{"formula": "N dopant on the O site at the 180° (010) domain wall in orthorhombic Pca2_1 Hf0.5Zr0.5O2", "case": "Pbca-like DW, reversed tetragonal mode, in-register polar layers, c-layered cations, q = -1, O site (CN = 4) at nonpolar parent position (0.25, 0.25, 0.25), ADW = 53 Å² per defect, DW motion via the through-cation-plane O path", "xc": "HSE06 on r2SCAN+rVV10 geometries", "remark": "not checked against measurements; uncorrected for its images' field, which can attract the wall", "energy barrier for the domain wall to step through the defect in the easier direction [eV]": 0.865, "domain-wall step barrier through the defect, harder direction [eV]": 0.876, "overall energy barrier for the domain wall to pass the defect, easier direction [eV]": 0.936, "Ea for domain-wall motion past the defect (overall, hard direction) [eV]": 0.957}
{"formula": "Gd dopant on the Hf site at the 180° (100) domain wall in orthorhombic Pca2_1 HfO2", "case": "no sign change of the tetragonal X2⁻ mode, polar layers in register, net charge -1, defect at fractional position (0, 0, 0) of the nonpolar parent, wall area 51 Å² per defect, wall migration by the shift-inside path (O stays in its cation tetrahedron)", "xc": "PBEsol on r2SCAN+rVV10 geometries", "remark": "not checked against measurements; the fixed cell favours places midway through a step; depends on the cell's width; uncorrected for its images' field, which can attract the wall", "energy barrier for the domain wall to step through the defect in the easier direction [eV]": 0.031, "domain-wall step barrier through the defect, harder direction [eV]": 0.031, "overall energy barrier for the domain wall to pass the defect, easier direction [eV]": 0.408, "Ea for domain-wall motion past the defect (overall, hard direction) [eV]": 0.413}
{"formula": "Mg in place of Al at the 180° domain wall on (21-30) in wurtzite AlN", "case": "an IDB* with a kink every 2½ cells, whose step moves those kinks, at -2% biaxial strain across the polar axis, charge -1, one defect per 81 Å² of wall", "xc": "HSE06 on r2SCAN+rVV10 geometries", "remark": "not checked against measurements; uncorrected for its images' field, which can attract the wall", "energy barrier for the domain wall to step through the defect in the easier direction [eV]": 1.129, "domain-wall step barrier through the defect, harder direction [eV]": 1.139, "overall energy barrier for the domain wall to pass the defect, easier direction [eV]": 1.412, "Ea for domain-wall motion past the defect (overall, hard direction) [eV]": 1.446}
{"formula": "(Sc_Al, O_N) defect pair at the 180° domain wall parallel to (10-10) in hexagonal wurtzite AlN", "case": "IDB* zigzag inversion boundary, net charge +1 on the defect, crystal coordinates (0.333, 0.667, 0) and (0.333, 0.667, -0.5) in the non-polar parent cell, defect density on the wall 1 per 93 Å², wall moving as a whole flat front", "xc": "HSE06 on r2SCAN+rVV10 geometries", "remark": "not checked against measurements; uncorrected for its images' field, which can attract the wall", "energy barrier for the domain wall to step through the defect in the easier direction [eV]": 3.212, "domain-wall step barrier through the defect, harder direction [eV]": 3.405, "overall energy barrier for the domain wall to pass the defect, easier direction [eV]": 3.405, "Ea for domain-wall motion past the defect (overall, hard direction) [eV]": 3.418}
{"formula": "Hf in place of Zr at the 180° domain wall on (010) in polar orthorhombic (Pca21) Hf0.5Zr0.5O2", "case": "with the tetragonal pattern reversed and the polar layers in register, which is locally Pbca, cations ordered in planes that alternate along c, charge 0, defect at (0.5, 0, 0.5) of the non-polar parent's cell, one defect per 53 Å² of wall, wall moving with oxygen crossing the cation plane", "xc": "LDA on r2SCAN+rVV10 geometries", "remark": "not checked against measurements", "energy barrier for the domain wall to step through the defect in the easier direction [eV]": 0.808, "domain-wall step barrier through the defect, harder direction [eV]": 0.815, "overall energy barrier for the domain wall to pass the defect, easier direction [eV]": 0.810, "Ea for domain-wall motion past the defect (overall, hard direction) [eV]": 0.815, "DW migration barrier, defect-free, same wall area [eV]": 0.766}
{"formula": "Y_Al at the 180° (10-10) domain wall in wurtzite AlN", "case": "IDB* boundary (zigzag), defect carrying charge 0, sheet density of one defect per 185 Å², wall translated with a flat profile", "xc": "PBEsol on r2SCAN+rVV10 geometries", "remark": "not checked against measurements", "energy barrier for the domain wall to step through the defect in the easier direction [eV]": 5.496, "domain-wall step barrier through the defect, harder direction [eV]": 5.671, "overall energy barrier for the domain wall to pass the defect, easier direction [eV]": 5.694, "Ea for domain-wall motion past the defect (overall, hard direction) [eV]": 5.694, "DW migration barrier, defect-free, same wall area [eV]": 5.594}
{"formula": "nitrogen vacancy point defect sitting on the 180° wall between polar domains, wall plane (10-10), in AlN with the wurtzite (B4) structure", "case": "zigzag IDB*, εxx = εyy = +2% with z along the polar axis, charge q = +1, 1 defect per 93 Å² of domain wall, wall displaced as a flat plane", "xc": "LDA on r2SCAN+rVV10 geometries", "remark": "not checked against measurements; uncorrected for its images' field, which can attract the wall", "energy barrier for the domain wall to step through the defect in the easier direction [eV]": 2.043, "domain-wall step barrier through the defect, harder direction [eV]": 2.233, "overall energy barrier for the domain wall to pass the defect, easier direction [eV]": 2.545, "Ea for domain-wall motion past the defect (overall, hard direction) [eV]": 2.561}
{"formula": "Zr in place of Ti at the 180° domain wall on (110) in tetragonal PbTiO3", "case": "with a and b clamped to SrTiO3, charge 0, defect at (0.5, 0.5, 0.5) of the non-polar parent's cell, one defect per 91 Å² of wall", "xc": "r2SCAN on r2SCAN+rVV10 geometries", "remark": "not checked against measurements", "energy barrier for the domain wall to step through the defect in the easier direction [eV]": 0.121, "domain-wall step barrier through the defect, harder direction [eV]": 0.121, "overall energy barrier for the domain wall to pass the defect, easier direction [eV]": 0.444, "Ea for domain-wall motion past the defect (overall, hard direction) [eV]": 0.444, "DW migration barrier, defect-free, same wall area [eV]": 0.353}
{"formula": "Lu_Al at the 180° (11-20) domain wall in wurtzite AlN", "case": "armchair IDB, q = 0, 1 defect per 107 Å² of wall, rigid planar wall motion", "xc": "r2SCAN on r2SCAN+rVV10 geometries", "remark": "not checked against measurements", "energy barrier for the domain wall to step through the defect in the easier direction [eV]": 1.876, "domain-wall step barrier through the defect, harder direction [eV]": 1.876, "overall energy barrier for the domain wall to pass the defect, easier direction [eV]": 2.149, "Ea for domain-wall motion past the defect (overall, hard direction) [eV]": 2.149, "DW migration barrier, defect-free, same wall area [eV]": 2.048}
{"formula": "N in place of O at the 180° domain wall on (11-20) in R3c LiNbO3", "case": "the Y wall, charge -1, defect at (0.625, 0.875, 0.25) of the non-polar parent's rhombohedral cell, one defect per 82 Å² of wall", "xc": "LDA on r2SCAN+rVV10 geometries", "remark": "not checked against measurements; uncorrected for its images' field, which can attract the wall", "energy barrier for the domain wall to step through the defect in the easier direction [eV]": 0.140, "domain-wall step barrier through the defect, harder direction [eV]": 0.216, "overall energy barrier for the domain wall to pass the defect, easier direction [eV]": 0.195, "Ea for domain-wall motion past the defect (overall, hard direction) [eV]": 0.224}
{"formula": "Y dopant on the Hf site at the 180° (100) domain wall in orthorhombic Pca2_1 HfO2", "case": "with the tetragonal pattern reversed and the polar layers in register, charge -1, defect at (0, 0, 0) of the non-polar parent's cell, one defect per 51 Å² of wall, wall moving with oxygen crossing the cation plane", "xc": "r2SCAN on r2SCAN+rVV10 geometries", "remark": "not checked against measurements; uncorrected for its images' field, which can attract the wall", "energy barrier for the domain wall to step through the defect in the easier direction [eV]": 0.045, "domain-wall step barrier through the defect, harder direction [eV]": 0.225, "overall energy barrier for the domain wall to pass the defect, easier direction [eV]": 0.264, "Ea for domain-wall motion past the defect (overall, hard direction) [eV]": 0.274}
{"formula": "Nb_Ga at the 180° (10-10) domain wall in wurtzite GaN", "case": "IDB* boundary (zigzag), defect carrying charge +2, sheet density of one defect per 99 Å², wall translated with a flat profile", "xc": "r2SCAN on r2SCAN+rVV10 geometries", "remark": "not checked against measurements; uncorrected for its images' field, which can attract the wall", "energy barrier for the domain wall to step through the defect in the easier direction [eV]": 2.717, "domain-wall step barrier through the defect, harder direction [eV]": 2.914, "overall energy barrier for the domain wall to pass the defect, easier direction [eV]": 3.618, "Ea for domain-wall motion past the defect (overall, hard direction) [eV]": 3.680}
{"formula": "F_O point defect in R3c LiNbO3, located at the 180° domain wall with wall plane (11-20)", "case": "Y-type wall, q = +1, defect at (0.875, 0.25, 0.625) in the rhombohedral cell of the paraelectric parent, 82 Å² of wall per defect", "xc": "LDA on r2SCAN+rVV10 geometries", "remark": "not checked against measurements; uncorrected for its images' field, which can attract the wall", "energy barrier for the domain wall to step through the defect in the easier direction [eV]": 0.068, "domain-wall step barrier through the defect, harder direction [eV]": 0.084, "overall energy barrier for the domain wall to pass the defect, easier direction [eV]": 0.194, "Ea for domain-wall motion past the defect (overall, hard direction) [eV]": 0.231}
{"formula": "B_Al at the 180° (10-10) domain wall in wurtzite AlN", "case": "zigzag IDB*, εxx = εyy = +4% with z along the polar axis, charge q = 0, 1 defect per 94 Å² of domain wall, wall displaced as a flat plane", "xc": "LDA on r2SCAN+rVV10 geometries", "remark": "not checked against measurements; the path didn't fully converge", "energy barrier for the domain wall to step through the defect in the easier direction [eV]": 1.751, "domain-wall step barrier through the defect, harder direction [eV]": 1.811, "overall energy barrier for the domain wall to pass the defect, easier direction [eV]": 1.880, "Ea for domain-wall motion past the defect (overall, hard direction) [eV]": 1.881}
{"formula": "O_N at the 180° (11-20) domain wall in wurtzite AlN", "case": "armchair IDB, q = +1, 1 defect per 107 Å² of wall, rigid planar wall motion", "xc": "LDA on r2SCAN+rVV10 geometries", "remark": "not checked against measurements; uncorrected for its images' field, which can attract the wall", "energy barrier for the domain wall to step through the defect in the easier direction [eV]": 1.869, "domain-wall step barrier through the defect, harder direction [eV]": 1.870, "overall energy barrier for the domain wall to pass the defect, easier direction [eV]": 2.055, "Ea for domain-wall motion past the defect (overall, hard direction) [eV]": 2.055}
{"formula": "Mn substituting for Ti at the 180° domain wall on (100) in tetragonal BaTiO3", "case": "a and b locked to those of SrTiO3, defect with q = 0 at (0.5, 0.5, 0.5) (non-polar parent cell, fractional), A_wall = 65 Å² per defect, flat-wall switching path", "xc": "LDA on r2SCAN+rVV10 geometries", "remark": "not checked against measurements; may not be converged with the cell's length", "energy barrier for the domain wall to step through the defect in the easier direction [eV]": 0.376, "domain-wall step barrier through the defect, harder direction [eV]": 0.376, "overall energy barrier for the domain wall to pass the defect, easier direction [eV]": 0.376, "Ea for domain-wall motion past the defect (overall, hard direction) [eV]": 0.376, "DW migration barrier, defect-free, same wall area [eV]": 0.350}
{"formula": "H_O at the 180° (21-30) domain wall in wurtzite ZnO", "case": "kinked IDB*, kink spacing 2½ cells, migrating by kink motion, charge state +1, one defect per 89 Å² of wall", "xc": "r2SCAN on r2SCAN+rVV10 geometries", "remark": "not checked against measurements; uncorrected for its images' field, which can attract the wall", "energy barrier for the domain wall to step through the defect in the easier direction [eV]": 0.267, "domain-wall step barrier through the defect, harder direction [eV]": 0.268, "overall energy barrier for the domain wall to pass the defect, easier direction [eV]": 0.751, "Ea for domain-wall motion past the defect (overall, hard direction) [eV]": 0.763}
{"formula": "a vacancy of O at the 180° domain wall on (100) in polar orthorhombic (Pca21) HfO2", "case": "with the tetragonal pattern kept and the polar layers in register, charge 0, defect at (0.25, 0.25, 0.25) of the non-polar parent's cell, 4-fold O site, one defect per 51 Å² of wall, wall moving with oxygen staying in its cation tetrahedron", "xc": "LDA on r2SCAN+rVV10 geometries", "remark": "not checked against measurements; the fixed cell favours places midway through a step; depends on the cell's width", "energy barrier for the domain wall to step through the defect in the easier direction [eV]": 0.270, "domain-wall step barrier through the defect, harder direction [eV]": 0.309, "overall energy barrier for the domain wall to pass the defect, easier direction [eV]": 0.370, "Ea for domain-wall motion past the defect (overall, hard direction) [eV]": 0.413}
{"formula": "Zr substituting for Hf at a (011)-oriented head-to-tail 90° domain wall in ferroelectric orthorhombic HfO2 (Pca21)", "case": "twin variants related by abc → acb, charge state 0, defect coordinates (0, 0, 0) referred to the paraelectric parent cell, one defect in 74 Å² of wall, wall moves by O displacements within the original cation tetrahedra", "xc": "HSE06 on r2SCAN+rVV10 geometries", "remark": "not checked against measurements", "energy barrier for the domain wall to step through the defect in the easier direction [eV]": 0.055, "domain-wall step barrier through the defect, harder direction [eV]": 0.065, "overall energy barrier for the domain wall to pass the defect, easier direction [eV]": 0.065, "Ea for domain-wall motion past the defect (overall, hard direction) [eV]": 0.066, "DW migration barrier, defect-free, same wall area [eV]": 0.060}
{"formula": "Ti dopant on the Zr site at the 180° (010) domain wall in orthorhombic Pca2_1 ZrO2", "case": "defect at (0, 0, 0) of the nonpolar prototype cell, charge state 0, one per 54 Å² of a Pbca-type wall that reverses the tetragonal pattern, keeps polar-layer registry and moves with O crossing the cation plane", "xc": "r2SCAN on r2SCAN+rVV10 geometries", "remark": "not checked against measurements", "energy barrier for the domain wall to step through the defect in the easier direction [eV]": 0.603, "domain-wall step barrier through the defect, harder direction [eV]": 0.615, "overall energy barrier for the domain wall to pass the defect, easier direction [eV]": 0.750, "Ea for domain-wall motion past the defect (overall, hard direction) [eV]": 0.750, "DW migration barrier, defect-free, same wall area [eV]": 0.688}
{"formula": "Sc substituting for Al paired with an N vacancy at the 180° domain wall on (21-30) in wurtzite AlN", "case": "IDB* inversion domain boundary, kinks every 2½ unit cells, wall step by motion of these kinks, defect charge +1, positions (0.333, 0.667, 0) and (0.333, 0.667, -0.5) in units of the nonpolar parent's lattice vectors, 1 defect per 82 Å² of wall", "xc": "r2SCAN on r2SCAN+rVV10 geometries", "remark": "not checked against measurements; uncorrected for its images' field, which can attract the wall", "energy barrier for the domain wall to step through the defect in the easier direction [eV]": 0.594, "domain-wall step barrier through the defect, harder direction [eV]": 0.634, "overall energy barrier for the domain wall to pass the defect, easier direction [eV]": 1.357, "Ea for domain-wall motion past the defect (overall, hard direction) [eV]": 1.499}
{"formula": "nitrogen vacancy point defect sitting on the 180° wall between polar domains, wall plane (21-30), in GaN with the wurtzite (B4) structure", "case": "kinked IDB*, kink spacing 2½ cells, migrating by kink motion, charge state +3, one defect per 87 Å² of wall", "xc": "r2SCAN+rVV10", "remark": "not checked against measurements; one structure has almost no gap; the spin state differs between the structures; an electronic state is unsure; uncorrected for its images' field, which can attract the wall", "energy barrier for the domain wall to step through the defect in the easier direction [eV]": 0.434, "domain-wall step barrier through the defect, harder direction [eV]": 0.447, "overall energy barrier for the domain wall to pass the defect, easier direction [eV]": 1.600, "Ea for domain-wall motion past the defect (overall, hard direction) [eV]": 1.630}
{"formula": "Al_Ga at the 180° (21-30) domain wall in wurtzite GaN", "case": "kinked IDB*, kink spacing 2½ cells, migrating by kink motion, charge state 0, one defect per 87 Å² of wall", "xc": "PBEsol on r2SCAN+rVV10 geometries", "remark": "not checked against measurements", "energy barrier for the domain wall to step through the defect in the easier direction [eV]": 1.195, "domain-wall step barrier through the defect, harder direction [eV]": 1.196, "overall energy barrier for the domain wall to pass the defect, easier direction [eV]": 1.195, "Ea for domain-wall motion past the defect (overall, hard direction) [eV]": 1.196, "DW migration barrier, defect-free, same wall area [eV]": 1.095}
{"formula": "La in place of Hf at the 180° domain wall on (110) in polar orthorhombic (Pca21) Hf0.5Zr0.5O2", "case": "with the tetragonal pattern reversed and the polar layers in register, cations ordered in planes that alternate along c, charge -1, defect at (0.5, 0.5, 0) of the non-polar parent's cell, one defect per 74 Å² of wall, wall moving with oxygen crossing the cation plane", "xc": "r2SCAN on r2SCAN+rVV10 geometries", "remark": "not checked against measurements; depends on the cell's width; uncorrected for its images' field, which can attract the wall", "energy barrier for the domain wall to step through the defect in the easier direction [eV]": 0.164, "domain-wall step barrier through the defect, harder direction [eV]": 0.641, "overall energy barrier for the domain wall to pass the defect, easier direction [eV]": 0.603, "Ea for domain-wall motion past the defect (overall, hard direction) [eV]": 0.679}